Calculated properties

compound	space group	functional	result
Ba5OSe4	I4	r²SCAN+rVV10	electrons per atom (filled shells, Ba 5p) 6.0; band centre from the valence band top (filled shells, Ba 5p) -11.87 eV; electrons per atom (filled shells, O 2p) 5.4; band centre from the valence band top (filled shells, O 2p) -0.95 eV; electrons per atom (filled shells, Se 4p) 5.4; band centre from the valence band top (filled shells, Se 4p) -0.88 eV
CuPdRhS₄	Imma, orthorhombic	DFT-r2SCAN	electrons per atom (filled shells, Cu 3d) 9.6; band centre from the valence band top (filled shells, Cu 3d) -2.29 eV; electrons per atom (filled shells, Pd 4d) 8.5; band centre from the valence band top (filled shells, Pd 4d) -4.18 eV; electrons per atom (filled shells, Rh 4d) 7.8; band centre from the valence band top (filled shells, Rh 4d) -2.76 eV
Ti₅WIr₄	P4/mmm, tetragonal	DFT-r2SCAN	electrons per atom (filled shells, Ti 3d) 2.8; band centre from the Fermi level (filled shells, Ti 3d) -2.87 eV; electrons per atom (filled shells, W 5d) 5.2; band centre from the Fermi level (filled shells, W 5d) -2.02 eV; electrons per atom (filled shells, Ir 5d) 8.0; band centre from the Fermi level (filled shells, Ir 5d) -3.89 eV
Hf₅Mn₄In	P4/mmm, tetragonal	DFT-r2SCAN	electrons per atom (filled shells, Hf 5d) 3.2; band centre from the Fermi level (filled shells, Hf 5d) -2.11 eV; electrons per atom (filled shells, Mn 3d) 5.8; band centre from the Fermi level (filled shells, Mn 3d) -1.93 eV; electrons per atom (filled shells, In 5s) 1.0; band centre from the Fermi level (filled shells, In 5s) -6.49 eV
InGa₂N₃	Cc, monoclinic	DFT-r2SCAN	electrons per atom (filled shells, Ga 4p) 1.0; band centre from the valence band top (filled shells, Ga 4p) -3.40 eV; electrons per atom (filled shells, N 2p) 4.2; band centre from the valence band top (filled shells, N 2p) -2.63 eV
Pd₇Al₂Sn	I4/mmm, tetragonal	DFT-r2SCAN	electrons per atom (filled shells, Pd 4d) 9.4; band centre from the Fermi level (filled shells, Pd 4d) -3.03 eV; electrons per atom (filled shells, Al 3p) 2.0; band centre from the Fermi level (filled shells, Al 3p) -3.41 eV; electrons per atom (filled shells, Sn 5s) 1.4; band centre from the Fermi level (filled shells, Sn 5s) -7.81 eV
Ca3Ga2As4	Pnnm	DFT-r2SCAN	electrons per atom (filled shells, Ga 4s) 1.1; band centre from the valence band top (filled shells, Ga 4s) -7.21 eV; electrons per atom (filled shells, Ga 4p) 1.9; electrons per atom (filled shells, As 4s) 1.6; band centre from the valence band top (filled shells, As 4s) -10.51 eV; electrons per atom (filled shells, As 4p) 4.3
ZrZnPN	R3̄m, rhombohedral	DFT-r2SCAN	electrons per atom (filled shells, N 2p) 4.1; band centre from the valence band top (filled shells, N 2p) -4.09 eV